DFT results

- CoNi2Ga6 intermetallic in P-3m1, Au_{Ni} center, 1 out of 8: r²SCAN+rVV10 (remark: doubtful) substitutional energy 0.32 eV